{"formula": "GeGa2Te4", "sg": "I-4m2, #119", "xc": "RPBE", "remark": "doubtful: it includes the strain energy of another functional's geometry", "E_f [eV per atom]": -0.02}
{"formula": "erbium manganese silicide ErMnSi2", "sg": "Immm, #71", "xc": "DFT (PBE)", "E_f [eV per atom]": -0.56}